DFT results

We ran r2SCAN+rVV10 on the Mössbauer signal from 237Np nuclei in Np1 Rb3 Te6 U2 (space group C2/m) and found that its isomer shift against NpAl2 (Np) is 25 mm/s.

When Rb2 Se5 (space group P212121) is calculated with r2SCAN+rVV10, the mean electron effective mass is 1.10 electron masses.

We ran r²SCAN on Er3GaS6 (space group Cmc21) and found that its hole mass (along a) is 0.36 m_e, its hole mass (along c) is 0.93 m_e and its hole mass (along b) is 37 m_e.

When Co1 Cu3 F8 (space group P1) is calculated with r2SCAN+U, the calculated band gap is 1.73 eV.

We ran r²SCAN on Ir1 Nb2 Ru1 (space group P4/mmm) and found that its formation energy is -0.38 eV per atom.

We ran r²SCAN on Hf2 Ni9 V1 (space group P4/mmm) and found that its formation energy is -0.35 eV per atom.

When Ge1 Hg2 S4 (space group I-42m) is calculated with r2SCAN+rVV10, the electrons per atom (filled shells, Hg 5d) is 9.9, the band centre from the valence band top (filled shells, Hg 5d) is -6.09 eV, the electrons per atom (filled shells, Ge 4s) is 1.2, the band centre from the valence band top (filled shells, Ge 4s) is -10.16 eV, the electrons per atom (filled shells, Ge 4p) is 2.2 and the electrons per atom (filled shells, S 3p) is 4.8.

When Ca1 Sc2 Y1 (space group P4mm) is calculated with r²SCAN, the nearest neighbours (Sc–Sc) is 3.17 Å, the nearest neighbours (Y–Sc) is 3.33 Å and the nearest neighbours (Ca–Ca) is 3.61 Å.